Na3AuTe2 (I4132) by r²SCAN → E_form -0.88 eV/atom
MnFe2CoNi (Fmm2) by PET-OMat-S (machine-learned potential) → E_form 0.05 eV/atom